Computed values

TiCoH₄ (space group P4/nmm), compare: mixture | BEEF-vdW against the same mixture | BEEF-vdW energy relative to the mixture of competing phases 133 meV/atom
NaScTi₂O₆ (space group Pmc2₁), compare: mixture | BEEF-vdW against the same mixture | BEEF-vdW energy relative to the mixture of competing phases 20 meV/atom
Zr₅S₉Cl₂ (space group C2/m), compare: mixture | BEEF-vdW against the same mixture | BEEF-vdW energy relative to the mixture of competing phases 37 meV/atom
WNiP (space group P6̄2m), compare: mixture | BEEF-vdW against the same mixture | BEEF-vdW energy relative to the mixture of competing phases 31 meV/atom
TiNbGa₂ (space group I4/mmm), compare: mixture | BEEF-vdW against the same mixture | BEEF-vdW energy relative to the mixture of competing phases 31 meV/atom
Nb2FeC (space group P63/mmc), compare: mixture | BEEF-vdW against the same mixture | BEEF-vdW energy relative to the mixture of competing phases 209 meV/atom
MoAl₃ (space group C2/m), compare: mixture | BEEF-vdW against the same mixture | BEEF-vdW energy relative to the mixture of competing phases -6 meV/atom
Ba₂Nb₅O₉ (space group P4/mmm), compare: mixture | BEEF-vdW against the same mixture | BEEF-vdW energy relative to the mixture of competing phases -9 meV/atom
Ca₂PF (space group Pmmn), compare: mixture | BEEF-vdW against the same mixture | BEEF-vdW energy relative to the mixture of competing phases 9 meV/atom
NbNi₂Si₂ (space group I4/mmm), compare: mixture | BEEF-vdW against the same mixture | BEEF-vdW energy relative to the mixture of competing phases 51 meV/atom
scheelite-type SrZnF₄, compare: mixture | BEEF-vdW against the same mixture | BEEF-vdW energy relative to the mixture of competing phases -16 meV/atom
ordered K₀.₅Li₀.₅BeH₃ (space group C2), compare: mixture | BEEF-vdW against the same mixture | BEEF-vdW energy relative to the mixture of competing phases -12 meV/atom
LiNi₂H₃ (space group C2/c), compare: mixture | BEEF-vdW against the same mixture | BEEF-vdW energy relative to the mixture of competing phases 43 meV/atom
GdCu₃O₆ (space group C2/m), compare: mixture | BEEF-vdW against the same mixture | BEEF-vdW energy relative to the mixture of competing phases 115 meV/atom
RbKCl (space group P4/nmm), compare: mixture | BEEF-vdW against the same mixture | BEEF-vdW energy relative to the mixture of competing phases 62 meV/atom
MgBe₂S₄ (space group Pnnm), compare: mixture | BEEF-vdW against the same mixture | BEEF-vdW energy relative to the mixture of competing phases 51 meV/atom
Mn5Si3-type Zr₅Si₃, compare: mixture | BEEF-vdW against the same mixture | BEEF-vdW energy relative to the mixture of competing phases 30 meV/atom